Within r²SCAN+rVV10 with HSE06 band edges, the W(i) defect in antimonselite (Sb2Se3) (remark: a lower state may be missing; spin-orbit coupling matters here, and is left out; less sure for a partly filled d or f shell) is found to have a transition level above valence band (0/-1) of 1.02 eV and a transition level below conduction band (0/-1) of 0.39 eV.